DD-PBE0 on HSE06 geometries gives the vacancy-F pair (V<sub>O</sub>–F<sub>O</sub>) in baddeleyite-type HfO<sub>2</sub> (charge -2, spin 1/2, on the O site with 4 Hf at a mean 2.20 Å and the O site with 3 Hf at a mean 2.08 Å, about C1 symmetry, nucleus: F with 3 Hf at 2.11 to 2.25 Å, part of the defect, 3.77 Å from the atom with the most spin) an isotropic ¹⁹F hyperfine coupling a of 3.53 MHz, an axial ¹⁹F hyperfine coupling b (A∥ = a + 2b) of -1.55 MHz and a net spin on the atom (in its Voronoi cell) of 0.000 electrons.